DFT results

- adsorbed HCHO on Rh(211): rev-vdW-DF2 shortest C-Rh distance (adsorbate C, surface Rh) 2.09 Å, shortest O-Rh distance (adsorbate O, surface Rh) 1.97 Å, intra-adsorbate C–H bond length 1.11 Å, intra-adsorbate C–O bond length 1.34 Å